formula; space group; case; functional; remark; result
AlAu3O6; C2/m; -1% uniaxial strain along [010]; DFT-PBEsol; -; "energy relative to the unstrained cell 0.914 meV/atom; uniaxial stress, positive in tension -2.162 GPa"
layered perovskite strontium pyroniobate; Cmc21, No. 36; -4.5% equibiaxial strain in (001), other strain components zero; PET-OMAD-S (machine-learned potential); -; "energy relative to the unstrained cell 47.41 meV/atom; mean in-plane stress, positive in tension -13.65 GPa"
InGa2PAs2; P3m1, No. 156; -1.5% (0001) biaxial strain; DFT (r2SCAN); -; "energy relative to the unstrained cell 5.542 meV/atom; mean in-plane stress, positive in tension -2.481 GPa"
N-Nb2O5; C2/m; +3% biaxial strain in the (100) plane, other dimensions held; DFT (r2SCAN); -; "energy relative to the unstrained cell 28.65 meV/atom; mean in-plane stress, positive in tension 9.980 GPa"
In5AsAlP7; R3m, No. 160; -2% (0001) biaxial strain; PET-OMat-S (machine-learned potential); -; "energy relative to the unstrained cell 8.437 meV/atom; mean in-plane stress, positive in tension -2.718 GPa"
NiPtCoSi3; Pmm2, No. 25; ε = -3.6% along [100], all other strain components zero; PET-OMat-S (machine-learned potential); doubtful: it relaxed to a cell whose proportions differ from the given one's by over 8%; "energy relative to the unstrained cell 8.698 meV/atom; uniaxial stress, positive in tension -5.642 GPa"
Al6InP7; R3m, No. 160; uniaxial [11-20] strain of -1%; SevenNet-l3i5 (machine-learned potential); -; "energy relative to the unstrained cell 0.714 meV/atom; uniaxial stress, positive in tension -1.063 GPa"
InSc5N6; P4/mmm, No. 123; -2% (001) biaxial strain; DFT-PBEsol; -; "energy relative to the unstrained cell 13.76 meV/atom; mean in-plane stress, positive in tension -10.06 GPa"